Simulation summary

r2SCAN+rVV10 run on amorphous SiO2 surface carrying 4.1 × 10¹⁴ OH/cm², band of the Si-O stretch of OH bonded to Si (mixed with the motion of the slab's own bonds; the lower in wavenumber of 2 such; 3 modes per cell), computational cell 1.5 nm² in area (remark: such values missed their lab check in r2SCAN+rVV10; one small patch, and a learned potential made the glass) finished: harmonic wavenumber (intensity-weighted mean) = 930 cm-1, harmonic wavenumber with D in place of H = 921 cm-1